crystal, case, method, remark, result
interstitial O near the interface of amorphous Al2O3 on amorphous InGa3Zn2O8, "2.9 Å into the amorphous Al2O3 from interface 2, bonded to 4 Al at charge +2, bonded to 3 Al at charge -2", TASK, one site in one model; a metastable level in HSE06; the same calculation in HSE06 missed its lab check, -1/-2 CTL referenced to the VBM of amorphous InGa3Zn2O8 1.09 eV
O vacancy with added S near the amorphous HfO2/amorphous InGa3Zn2O8 interface, "depth in a-InGa3Zn2O8 = 0.7 Å, relative to interface 1", HISS, one site in one model; a metastable level in HSE06; includes a wider rearrangement of the stack; the same calculation in HSE06 missed its lab check, +1/0 CTL referenced to the VBM of amorphous InGa3Zn2O8 1.95 eV